r2SCAN+U+rVV10 shifted to the HSE06 gap predicts that Tl2In2CrCl6 in C2/m has a computed absorption onset energy minus bandgap of 0.05 eV, a photon energy at which the direct absorption coefficient reaches 10 μm⁻¹ of 3.87 eV, a direct-transition absorption coefficient α(589 nm) of 0.00 per μm and an ideal PCE at 0.5 μm absorber thickness (direct transitions only) of 5.8 %.
r2SCAN+rVV10 shifted to the HSE06 gap predicts that C16H12O5Zn in P2/c has a computed absorption onset energy minus bandgap of 0.09 eV, a photon energy at which the direct absorption coefficient reaches 10 μm⁻¹ of 2.78 eV, a direct-transition absorption coefficient α(589 nm) of 0.00 per μm and an ideal PCE at 0.5 μm absorber thickness (direct transitions only) of 7.3 %.
r2SCAN shifted to the HSE06 gap predicts that SnCrAgSe₂S₂ in Imm2, No. 44 has a computed absorption onset energy minus bandgap of 0.07 eV, a photon energy at which the direct absorption coefficient reaches 10 μm⁻¹ of 2.09 eV, a direct-transition absorption coefficient α(589 nm) of 11 per μm and an ideal PCE at 0.5 μm absorber thickness (direct transitions only) of 25.3 %.
r2SCAN+rVV10 shifted to the HSE06 gap gives C₈H₁₆Au₂N₈Ni in C2/m, No. 12 a computed absorption onset energy minus bandgap of 0.43 eV, a photon energy at which the direct absorption coefficient reaches 10 μm⁻¹ of 3.52 eV, a direct-transition absorption coefficient α(589 nm) of 0.00 per μm and an ideal PCE at 0.5 μm absorber thickness (direct transitions only) of 4.5 %.